Zr3O [P6322], (11-20) surface, 11.2 Å film by PBEsol -> DOS near E<sub>F</sub> (about ±0.2 eV) 0.880 states/eV per atom
SnGeTe<sub>3</sub> [#46] by PBEsol -> DOS near E<sub>F</sub> (about ±0.2 eV) 0.400 states/eV per atom, Hill-averaged shear modulus G<sub>H</sub> 14.99 GPa, E<sub>VRH</sub> 38.55 GPa, Poisson's ratio (Hill) 0.286, longitudinal sound velocity v<sub>l</sub> (polycrystalline) 2.850 km s⁻¹, polycrystalline transverse sound velocity 1.560 km s⁻¹
hafnium tantalum silicide HfTaSi [#139], (001) slab, d<sub>slab</sub> = 21.7 Å by PBEsol -> DOS near E<sub>F</sub> (about ±0.2 eV) 0.576 states/eV per atom
Sc<sub>6</sub>ZnBi<sub>2</sub> intermetallic [#189], (10-10) slab, d<sub>slab</sub> = 20.2 Å by r2SCAN -> DOS near E<sub>F</sub> (about ±0.2 eV) 1.309 states/eV per atom
SrMgAl4 [P6/mmm], (10-10) surface, 12.0 Å film by HSE06 (remark: doubtful) -> DOS near E<sub>F</sub> (about ±0.2 eV) 0.307 states/eV per atom
Mg<sub>8</sub>La intermetallic, film, in (110) orientation,, roughly 14 Å in thickness, a {100} face of the cubic parent, outermost magnesium substituted with calcium by PBEsol -> DOS near E<sub>F</sub> (about ±0.2 eV) 0.823 states/eV per atom
Ba2Ag3In6 [P-62m], (10-10) surface, 7.4 Å film by r2SCAN (remark: doubtful) -> DOS near E<sub>F</sub> (about ±0.2 eV) 0.306 states/eV per atom
(110)-oriented Heusler MgNi<sub>2</sub>In surface, d<sub>slab</sub> = 4.3 Å by MGGAC -> DOS near E<sub>F</sub> (about ±0.2 eV) 0.598 states/eV per atom
Ru<sub>3</sub>Pt<sub>2</sub>Ni intermetallic [#8] by HSE03 -> DOS near E<sub>F</sub> (about ±0.2 eV) 0.879 states/eV per atom
Rh<sub>7</sub>Ni<sub>2</sub> intermetallic [#162], (0001) slab, d<sub>slab</sub> = 12.8 Å by HSE06 -> DOS near E<sub>F</sub> (about ±0.2 eV) 0.394 states/eV per atom, spin polarization around the Fermi energy -11.08 %, maximum local spin moment 1.403 μB
Hf4ZrSTe9 [Cm], sheet, 1 layer by LDA -> DOS near E<sub>F</sub> (about ±0.2 eV) 0.217 states/eV per atom
LaTiAlGe2 [I-4m2], (100) surface, 8.1 Å film by PBEsol -> DOS near E<sub>F</sub> (about ±0.2 eV) 0.818 states/eV per atom
MnFe<sub>3</sub>Co intermetallic [#44], (110) slab, d<sub>slab</sub> = 6.0 Å by r2SCAN -> DOS near E<sub>F</sub> (about ±0.2 eV) 0.934 states/eV per atom, spin polarization around the Fermi energy -67.77 %, maximum local spin moment 3.442 μB
La<sub>2</sub>IrPd intermetallic [#11] by N12 -> DOS near E<sub>F</sub> (about ±0.2 eV) 0.602 states/eV per atom
Zr<sub>4</sub>MnRh<sub>3</sub> intermetallic [#123], (110) slab, d<sub>slab</sub> = 9.1 Å by r2SCAN (remark: doubtful) -> DOS near E<sub>F</sub> (about ±0.2 eV) 0.580 states/eV per atom
TiCo<sub>6</sub>Al<sub>5</sub> intermetallic [#65], (010) slab, d<sub>slab</sub> = 12.0 Å by r2SCAN -> DOS near E<sub>F</sub> (about ±0.2 eV) 0.499 states/eV per atom
vanadium chromium manganese silicide VCrMnSi [#216] by r2SCAN-L (remark: doubtful) -> DOS near E<sub>F</sub> (about ±0.2 eV) 0.639 states/eV per atom, Fermi velocity averaged over the Fermi surface 2.235 10⁵ m/s, spin polarization around the Fermi energy -97.12 %, maximum local spin moment 1.534 μB
(11-20)-oriented ordered Hf<sub>0.5</sub>Ti<sub>0.5</sub>N surface [#194], d<sub>slab</sub> = 4.6 Å by optB88-vdW -> DOS near E<sub>F</sub> (about ±0.2 eV) 0.657 states/eV per atom
rhodium antimonide RhSb, film, in (001) orientation,, ~10 Å thick, outermost Sb replaced by Bi by HISS -> DOS near E<sub>F</sub> (about ±0.2 eV) 0.256 states/eV per atom
Sc2IrAl [P4/mmm], (110) surface, 4.7 Å film by r2SCAN -> DOS near E<sub>F</sub> (about ±0.2 eV) 0.845 states/eV per atom
Mn<sub>6</sub>Co<sub>5</sub>Ni intermetallic [#71], (001) slab, d<sub>slab</sub> = 18.0 Å by HISS (remark: doubtful: the cells may be in different spin or electronic states, so their differences needn't come from the stated change) -> DOS near E<sub>F</sub> (about ±0.2 eV) 0.168 states/eV per atom, spin polarization around the Fermi energy 25.37 %, maximum local spin moment 4.059 μB
strontium gallium nitride SrGaN [#129], (100) slab, d<sub>slab</sub> = 9.4 Å by WC -> DOS near E<sub>F</sub> (about ±0.2 eV) 0.252 states/eV per atom
YbPdBi intermetallic [#216], (110) slab, d<sub>slab</sub> = 9.4 Å by r2SCAN (remark: doubtful) -> DOS near E<sub>F</sub> (about ±0.2 eV) 5.096 states/eV per atom
Sc2ZrN2 [R-3m], (11-20) surface, 8.0 Å film by HSE06 -> DOS near E<sub>F</sub> (about ±0.2 eV) 0.525 states/eV per atom
Mg<sub>3</sub>Y<sub>3</sub>Ir<sub>2</sub>Au intermetallic [#189], (10-10) slab, d<sub>slab</sub> = 12.7 Å by r2SCAN+SOC -> DOS near E<sub>F</sub> (about ±0.2 eV) 0.586 states/eV per atom
CaCoNi<sub>2</sub>Ga<sub>4</sub> intermetallic [#166], (11-20) slab, d<sub>slab</sub> = 10.0 Å by r2SCAN+rVV10 -> DOS near E<sub>F</sub> (about ±0.2 eV) 0.729 states/eV per atom
(100)-oriented Sc<sub>5</sub>SeS<sub>5</sub> surface [#12], d<sub>slab</sub> = 5.5 Å by r2SCAN+SOC -> DOS near E<sub>F</sub> (about ±0.2 eV) 0.379 states/eV per atom
CaV<sub>2</sub>Ga<sub>4</sub> intermetallic [#139], (101) slab, d<sub>slab</sub> = 12.1 Å by HSE06 -> DOS near E<sub>F</sub> (about ±0.2 eV) 0.415 states/eV per atom
Au<sub>3</sub>Ag<sub>2</sub>In intermetallic [#59], (100) slab, d<sub>slab</sub> = 4.8 Å by HSE06 (remark: doubtful) -> DOS near E<sub>F</sub> (about ±0.2 eV) 0.335 states/eV per atom
strontium ruthenium silicide SrRuSi<sub>3</sub> [#107], (100) slab, d<sub>slab</sub> = 8.4 Å by PBEsol -> DOS near E<sub>F</sub> (about ±0.2 eV) 0.546 states/eV per atom
Ru<sub>2</sub>Rh<sub>2</sub>NiAl<sub>5</sub> intermetallic, film, in (110) orientation,, ~8 Å thick, outermost Ru replaced by Cu by HSE06 -> DOS near E<sub>F</sub> (about ±0.2 eV) 0.294 states/eV per atom
palladium tin germanide Pd<sub>7</sub>SnGe<sub>2</sub> [#139], (100) slab, d<sub>slab</sub> = 8.0 Å by rev-vdW-DF2 -> DOS near E<sub>F</sub> (about ±0.2 eV) 0.450 states/eV per atom